We ran DFT-HSE06 on C at the Se position paired with a vacancy of Se across the layer in a free-standing 2H-MoSe2 monolayer (remark: the defect holds the carrier little better than the perfect sheet does; such values missed their lab check) and found that its (-1/-2) double acceptor level above the valence band is 2.28 eV, its (-1/-2) double acceptor level below the conduction band is -0.31 eV and its ε(-1/-2) − E_vac is -3.44 eV.
We ran DD-r²SCAN on Sc on Si's site next to vanadium (V, which isn't a vacancy) on Si's site in 4H-SiC (P63mc) (on the quasi-cubic site of Si and the quasi-cubic site of Si, net spin 1 μB at charge -1 and 2 μB at charge -2) (remark: the pair isn't bound at some charges) and found that its (-1/-2) double acceptor level above the valence band is 2.78 eV and its (-1/-2) double acceptor level below the conduction band is 0.72 eV.
We ran DFT-HSE06 on Ti incorporated on the In sublattice next to C incorporated on the O sublattice (Ti(In)–C(O)) in bixbyite In2O3 (ground-state structure at each charge state q) (remark: not checked against measurements) and found that its (+2/+1) double donor level above the valence band is 2.39 eV, its pressure dependence of the (+2/+1) level above EV, d(ET − EV)/dP is -20 meV/GPa and its rate of change with pressure of EC − ET for the (+2/+1) level is 57 meV/GPa.
We ran r²SCAN with HSE06 band edges on Se incorporated on the F sublattice (Se(F)) in rutile MgF2 (P42/mnm) (remark: an unsure finite-size correction; the host's gap may be too narrow; this method missed its lab check) and found that its (+3/+2) triple donor level above the valence band is 2.72 eV, its (+3/+2) triple donor level below the conduction band is 6.74 eV, its (+2/+1) double donor level above the valence band is 3.09 eV and its (+2/+1) double donor level below the conduction band is 6.38 eV.
We ran DD-RSH-CAM on Bi on Y's site in rhombohedral YOF (R-3m) (remark: spin-orbit coupling matters here, and is left out; a charge may not be stable; the carriers may be the host's own; the host's gap may be too wide) and found that its (+2/+1) double donor level above the valence band is 2.41 eV and its (+2/+1) double donor level below the conduction band is 6.11 eV.
We ran PBEsol on r²SCAN geometries on an interstitial Ni atom in porous organosilicate glass (SiCOH) with two methyls per three Si atoms (ensemble mean over amorphous models, lowest-energy site in each) (remark: not checked against measurements; the glass is a bond-switching model; an electronic state is unsure) and found that its (0/-1) acceptor level above the valence band is 5.33 eV.
When Pb on Al's site in rhombohedral LaAlO3 (R-3c) is calculated with G₀W₀@r²SCAN + r²SCAN relaxation energies (remark: spin-orbit coupling matters here, and is left out; r2SCAN misplaces the host's 4f levels; the host's gap may be too narrow; not converged with the cell's size; not checked against measurements), the (+1/-1) transition level above the valence band is 4.03 eV.
We ran DD-RSH-CAM on Ta at an interstitial site (Ta(i)) in cubic ordered Ga0.75Al0.25P (P-43m) (chemically ordered alloy) (remark: a lower state may be missing; spin-orbit coupling matters here, and is left out; less sure for a partly filled d or f shell; this method missed its lab check) and found that its (+2/+1) double donor level above the valence band is 1.13 eV, its (+2/+1) double donor level below the conduction band is 1.25 eV, its (+1/0) donor level above the valence band is 1.60 eV, its (+1/0) donor level below the conduction band is 0.77 eV, its (0/-1) acceptor level above the valence band is 2.12 eV and its (0/-1) acceptor level below the conduction band is 0.25 eV.
We ran DFT-r2SCAN on an O vacancy next to Y incorporated on the Hf sublattice (V(O)–Y(Hf)) in monoclinic HfO2 (on O bonded to 3 Hf at 2.08 Å on average, magnetization 1 μB per cell at charge 0 and 0 μB per cell at charge -1) (remark: this method missed its lab check) and found that its (0/-1) acceptor level above the valence band is 3.79 eV and its (0/-1) acceptor level below the conduction band is 0.80 eV.
We ran DD-r²SCAN on an Al vacancy next to Mg incorporated on the Al sublattice (V(Al)–Mg(Al)) in AlN (spin-polarized, total moment 2 μB at charge state 0 and 3 μB at charge state -1) (remark: the spin is unsure; may be a broken-symmetry spin state) and found that its (0/-1) acceptor level above the valence band is 2.15 eV and its (0/-1) acceptor level below the conduction band is 4.50 eV.
We ran HISS on C on O's site next to a vacancy of O in α-Al2O3 (R-3c) (net spin 1 μB at charge +3 and 0 μB at charge +2) (remark: it has rearranged away from the named sites; one charge is never the lowest (negative U); this method missed its lab check) and found that its (+3/+2) triple donor level above the valence band is 2.85 eV and its (+3/+2) triple donor level below the conduction band is 6.60 eV.
When B at an interstitial site (B(i)) in cubic ordered Ga0.25Al0.75P (P-43m) (chemically ordered alloy) is calculated with DD-RSH-CAM (remark: a lower state may be missing; this method missed its lab check), the (+3/+1) transition level above the valence band is 0.55 eV and the (+3/+1) transition level below the conduction band is 1.91 eV.
We ran PBEsol on r²SCAN geometries on iron interstitial in methylated silica glass (SiCOH) with two methyls per three silicon atoms (ensemble mean over amorphous models, lowest-energy site in each) (remark: not checked against measurements; the glass is a bond-switching model) and found that its (0/-1) acceptor level above the valence band is 4.59 eV.
When an As vacancy next to Be incorporated on the Ga sublattice (V(As)–Be(Ga)) in GaAs (spin-polarized, total moment 0 μB at charge state +2 and 1 μB at charge state +1) is calculated with DFT-r2SCAN (remark: one charge is never the lowest (negative U); this method missed its lab check), the (+2/+1) double donor level above the valence band is 0.23 eV and the (+2/+1) double donor level below the conduction band is 0.73 eV.
When an O vacancy next to an O vacancy (V(O)–V(O)) in quartz (SiO2) (P3221) (N↑ − N↓ equivalent to 1 μB at q = +1 and 0 μB at q = 0, higher-lying local minimum at q = +1) is calculated with DD-r²SCAN (remark: one charge is never the lowest (negative U)), the (+1/0) donor level above the valence band is 3.33 eV and the (+1/0) donor level below the conduction band is 7.26 eV.
We ran HISS on the P self-interstitial (P(i)) in InP (spin-polarized, total moment 1 μB at charge state 0 and 0 μB at charge state -1) (remark: this method missed its lab check) and found that its (0/-1) acceptor level above the valence band is 1.52 eV and its (0/-1) acceptor level below the conduction band is 0.21 eV.
When interstitial Al in Zn4SeS3 (P-43m) (an ordered alloy) is calculated with r²SCAN with HSE06 band edges (remark: a lower state may be missing; an unsure finite-size correction; the host's gap may be too narrow; the guest may have taken a host atom's site), the (+3/+1) transition level above the valence band is 1.67 eV and the (+3/+1) transition level below the conduction band is 1.36 eV.
We ran HSE06 on r²SCAN geometries on Mo_i in amorphous ZrO2 (ensemble mean over amorphous models, lowest-energy site in each) (remark: not checked against measurements; a learned potential made the glass; this method may prefer other sites) and found that its (+6/+5) transition level above the valence band is 1.69 eV.
When Zn at an interstitial site (Zn(i)) in cubic ordered AlSb0.75As0.25 (P-43m) (chemically ordered alloy) is calculated with r²SCAN+rVV10 with HSE06 band edges (remark: a lower state may be missing; spin-orbit coupling matters here, and is left out), the (+1/0) donor level above the valence band is 0.77 eV and the (+1/0) donor level below the conduction band is 0.66 eV.
When Ag on Sc's site in cubic Sc2O3 (Ia-3) (on the 8a site with 6 O neighbours at a mean 2.12 Å) is calculated with DFT-HSE06 (remark: less sure for a partly filled d or f shell; the host's gap may be too narrow), the (-1/-2) double acceptor level above the valence band is 2.62 eV and the (-1/-2) double acceptor level below the conduction band is 3.09 eV.
When Fe_Mo–V_Te complex in free-standing monolayer 2H-MoTe2 is calculated with r²SCAN+rVV10 (remark: such values missed their lab check), the (-1/-2) double acceptor level above the valence band is 1.50 eV, the (-1/-2) double acceptor level below the conduction band is -0.32 eV and the ε(-1/-2) − E_vac is -3.58 eV.
When the N-for-O substitution in amorphous Ga-Zn oxide with 5 Ga to every 1 Zn (3-fold O site, pre-defect bonds to Ga of 1.84/1.88/1.90 Å) is calculated with DFT-r2SCAN (remark: a learned potential made the glass; not checked against measurements, and a related check on crystals missed; one site in one model), the (+1/-1) transition level above the valence band is 0.79 eV.
We ran r²SCAN with HSE06 band edges on Zr incorporated on the Si sublattice (Zr(Si)) in orthorhombic Si2CN4 (Aea2) (remark: less sure for a partly filled d or f shell; a charge may not be stable; an unsure finite-size correction; may be too deep; the carriers may be the host's own; the host's gap may be too narrow) and found that its (-2/-3) triple acceptor level above the valence band is 5.68 eV and its (-2/-3) triple acceptor level below the conduction band is 0.09 eV.
When N incorporated on the O sublattice next to La incorporated on the Hf sublattice (N(O)–La(Hf)) in ordered Hf0.5Zr0.5O2 (Pc) (alloy with ordered site occupancies, energetically preferred defect structure taken separately for each charge) is calculated with DFT-r2SCAN (remark: not checked against measurements), the (+2/0) transition level above the valence band is 1.10 eV, the pressure dependence of the (+2/0) level above EV, d(ET − EV)/dP is -9 meV/GPa and the rate of change with pressure of EC − ET for the (+2/0) level is 22 meV/GPa.
When Sc on Se's site in free-standing monolayer 2H-WSe2 is calculated with r²SCAN+rVV10+SOC (remark: such values missed their lab check), the (+1/0) donor level above the valence band is 0.00 eV, the (+1/0) donor level below the conduction band is 1.41 eV, the ε(+1/0) − E_vac is -5.09 eV, the (0/-1) acceptor level above the valence band is 1.06 eV, the (0/-1) acceptor level below the conduction band is 0.35 eV and the ε(0/-1) − E_vac is -4.03 eV.
We ran DFT-HSE06 on W on Cd's site in zinc-blende CdTe (F-43m) (in its lowest form at each charge) (remark: not checked against measurements) and found that its (+1/0) donor level above the valence band is 1.24 eV, its pressure dependence of the (+1/0) level above EV, d(ET − EV)/dP is -23 meV/GPa and its rate of change with pressure of EC − ET for the (+1/0) level is 109 meV/GPa.
We ran r²SCAN with HSE06 band edges on Ce incorporated on the Y sublattice (Ce(Y)) in monoclinic YAl3N4 (Cm) (chemically ordered alloy) (remark: less sure for a partly filled d or f shell; the host's gap may be too narrow; not checked against measurements) and found that its (+1/0) donor level above the valence band is 2.49 eV and its (+1/0) donor level below the conduction band is 1.22 eV.
We ran HSE06 on r²SCAN geometries on Pt_i in amorphous Si2N2O (ensemble mean over amorphous models, lowest-energy site in each) (remark: not checked against measurements; a learned potential made the glass; the guest binds to a flaw of the glass in some cells) and found that its (+2/+1) double donor level above the valence band is 0.67 eV, its (+1/0) donor level above the valence band is 0.80 eV and its (0/-1) acceptor level above the valence band is 3.44 eV.
When Si incorporated on the Sn sublattice (Si(Sn)) in rutile SnO2 (spin-polarized, total moment 1 μB at charge state +1 and 0 μB at charge state 0) is calculated with DD-r²SCAN, the (+1/0) donor level above the valence band is 1.17 eV and the (+1/0) donor level below the conduction band is 2.82 eV.
We ran DD-RSH-CAM on Ru on Al's site in Al7BN8 (Cm) (an ordered alloy, on the 4b site with 4 N neighbours at a mean 1.90 Å) (remark: less sure for a partly filled d or f shell) and found that its (+3/+2) triple donor level above the valence band is 0.98 eV, its (+3/+2) triple donor level below the conduction band is 4.92 eV, its (+2/+1) double donor level above the valence band is 1.88 eV, its (+2/+1) double donor level below the conduction band is 4.01 eV, its (+1/0) donor level above the valence band is 2.72 eV and its (+1/0) donor level below the conduction band is 3.17 eV.
When Sn incorporated on the As sublattice (Sn(As)) in tetragonal ordered AlSb0.5As0.5 (P-4m2) (chemically ordered alloy) is calculated with DFT-HSE06 (remark: spin-orbit coupling matters here, and is left out; not checked against measurements), the (0/-1) acceptor level above the valence band is 0.33 eV and the (0/-1) acceptor level below the conduction band is 1.01 eV.
When Ni at an interstitial site next to substitutional Se (Ni(i)–Se(Si)) in Si (spin-polarized, total moment 1 μB at charge state +1 and 0 μB at charge state 0) is calculated with DD-r²SCAN, the (+1/0) donor level above the valence band is 0.75 eV and the (+1/0) donor level below the conduction band is 0.40 eV.